DFT results

Formula	Symmetry	Method	Remark	ΔE_f [eV/atom]	experimental value
Zr₄InSiN₂	P6̄m2	GGA-PBEsol	-	-1.3	-
TiO2	C2/m	r²SCAN	doubtful: two programs disagree under PBEsol	-3.3	TiO2 (phase not stated): formation enthalpy = -945.4 kJ/mol
TiMo2Ru3	P4/mmm	RPA@r2SCAN	-	-0.1	-
TiSe2Br2	C2/m	rVV10	-	-1.0	-
elpasolite Cs₂LiLaCl₆	-	SCAN	doubtful: it includes the strain energy of another functional's geometry	-2.5	-
Sr2Cu2In	Immm	rSCAN	doubtful: it includes the strain energy of another functional's geometry	-0.2	-
beryllium zinc cadmium telluride (BeZnCd₄Te₆)	Cm	r2SCAN+SOC	-	-0.5	-
intermetallic AuCu₂Zn	I4̄m2	r2SCAN+rVV10	-	-0.1	-
lithium cobalt bromide (LiCoBr₄)	I4̄	LDA	-	-0.9	-
Ge₂Si₅C	Pmm2	HSE	-	0.2	-
sodium lithium aluminum fluoride (NaLi₂AlF₆)	R3̄	HSE	-	-3.3	-
LiC₂N₃	Cmcm	rVV10	-	-0.2	-